ordered Ba0.5Ca0.5AuAs0.5P0.5 [C2/m]
functional: vdW-DF-C09
remark: doubtful: it includes the strain energy of another functional's geometry
energy relative to the composition-weighted average of BaCaAu2As2 and BaCaAu2P2 in their P-3m1 forms: -0.335 meV atom⁻¹